Computed values

With HSE06, we obtain for Pd7Se4 (palladium selenide) in P2_12_12 a volume per atom of 17.4 Å3/atom.